DFT results

1. cubic Ti<sub>3</sub>AlC<sub>4</sub> (space group Pm-3m, #221): DFT-r2SCAN wavelength (dip in reflectance) 510 nm, reflectance (dip in reflectance) 44 %
2. HfNi3P2 (space group C2/m): DFT-r2SCAN states at the Fermi level 0.45 per eV per atom
3. orthorhombic Sc<sub>2</sub>Ni<sub>2</sub>In (space group Cmmm, #65): DFT-r2SCAN interband ε2 (3 eV) 13, interband ε2 (5 eV) 7.4
4. monoclinic Cd(BF<sub>4</sub>)F (space group C2/c, #15): r2SCAN shifted to the HSE06 gap refractive index at long wavelengths 1.39, electronic permittivity 1.93, refractive index at 589 nm 1.39, birefringence at long wavelengths 0.026, birefringence at 589 nm 0.028, Abbe number 96
5. MgZnPdO4 (space group Imma): r2SCAN shifted to the HSE06 gap calculated onset above band gap 0.56 eV, onset of direct absorption at 10 per μm 3.48 eV, direct absorption at 589 nm 0.00 per μm, efficiency of an ideal solar cell 0.5 μm thick by direct absorption 4.3 %
6. triclinic Sm(NH<sub>2</sub>SO<sub>3</sub>)<sub>3</sub>·2H<sub>2</sub>O (space group P-1, #2): r2SCAN+rVV10 shear modulus 17.8 GPa, Young's modulus 44.8 GPa, Poisson ratio 0.26, density 2.86 g/cm³, hydrostatic bulk modulus 28.1 GPa, universal anisotropy index 1.1
7. tetragonal K<sub>2</sub>LiSbS<sub>4</sub> (space group I-42m, #121): DFT-HSE06 calculated least direct gap 3.53 eV, calculated band gap with spin-orbit coupling 3.48 eV, calculated least direct gap with spin-orbit coupling 3.52 eV
8. hexagonal Y<sub>3</sub>Mg<sub>3</sub>PtCuZn (space group P-6, #174): DFT-r2SCAN volume 21.8 Å³/atom
9. rhombohedral Zr<sub>6</sub>RhGa (space group R-3, #148): DFT-r2SCAN absorption of a small sphere in water (400 to 700 nm) 14 μm²/μm³, absorption of a small sphere in water (700 to 1350 nm) 3.5 μm²/μm³
10. spinel cadmium gallate (space group Fd-3m, #227): DFT-r2SCAN nearest neighbours (Ga–O) 2.01 Å, nearest neighbours (Cd–O) 2.13 Å
11. orthorhombic Bi<sub>2</sub>PaMoO<sub>8</sub> (space group Cmmm, #65): DFT-r2SCAN mean electron effective mass 0.72 m_e
12. Ba2Mg3In4 (space group Cmce): DFT-r2SCAN formation energy -0.36 eV/atom